r2SCAN+rVV10 predicts that In2(C2O4)(SeO3)2·4H2O in P-1 has a mean on site force constant (In) of 254 N/m, a mean on site force constant (H) of 251 N/m, a mean on site force constant (C) of 886 N/m, a mean on site force constant (Se) of 557 N/m and a mean on site force constant (O) of 385 N/m.
r2SCAN+rVV10 predicts that YOCl in R$\bar{3}$m, rhombohedral has a mean on site force constant (Y) of 233 N/m, a mean on site force constant (O) of 179 N/m and a mean on site force constant (Cl) of 77 N/m.
r2SCAN meta-GGA predicts that the strontium nickel germanide SrNi$_{2}$Ge$_{2}$ in I4/mmm, tetragonal has a mean on site force constant (Sr) of 82 N/m, a mean on site force constant (Ni) of 106 N/m and a mean on site force constant (Ge) of 134 N/m.
r2SCAN meta-GGA predicts that the silver scandium selenide AgScSe$_{2}$ in P$\bar{3}$m1, trigonal has a mean on site force constant (Ag) of 26 N/m, a mean on site force constant (Sc) of 103 N/m and a mean on site force constant (Se) of 96 N/m.